Computed values

We ran DFT (r2SCAN) on the (1 1 0) LiHf3N4 surface (space group No. 221) and found that its E_surf is 1.82 J/m².

When Ag7RhP8N16 (space group No. 3) is calculated with r²SCANh, the calculated Eg^SOC is 2.39 eV, the theoretical density is 6.31 g/cm3 and the energy relative to competing phases is 164 meV per atom.

We ran r²SCAN+U+rVV10 on LuWO4 (space group No. 13) and found that its bulk modulus B0 is 184 GPa.

When ScInN2 (space group No. 166) is calculated with DFT (r2SCAN), the G-modulus is 117 GPa and the modulus of elasticity in tension is 293 GPa.